Simulation summary

We ran PBEsol on r2SCAN geometries on the recoil ejection of H from the surface of Si(111) surface capped with one H per outermost atom and then modified by adding HCl at an areal density of 2.6 nm⁻² (H recoil perpendicular to and away from the surface, site 0.70 Å below the outermost atom, 1 H–Si surface bond, cell area 1.15 nm², 0 K) (remark: the same calculation in r2SCAN missed its lab check on differences between elements' cohesive energies) and found that its frozen-atom removal energy (to take neutral H far away with every atom frozen) is 3.62 eV.